Calculated properties

alpha-Al2O3 (R-3c), substitutional C on the O site neighboring substitutional C on the O site, charge 0, spin 1, about C1 symmetry, nucleus: Al with 5 O at 1.86 to 2.01 Å and 1 C at 1.98 Å, 1.98 Å from the atom with the most spin, mean of 2 alike | DD-PBE0 on HSE06 geometries | quadrupole coupling eQVzz/h of ²⁷Al -7.55 MHz | net spin on the atom (in its Voronoi cell) 0.067 electrons
AlN, substitutional K on the Al site, charge +1, spin 3/2, about C3v symmetry, nucleus: Al with 4 N at 1.88 to 1.90 Å, 3.25 Å from the atom with the most spin, mean of 3 alike | r²SCAN on HSE06 geometries (remark: a state with opposed spins is lower; the ground state is unsure) | quadrupole coupling eQVzz/h of ²⁷Al 1.78 MHz | net spin on the atom (in its Voronoi cell) -0.001 electrons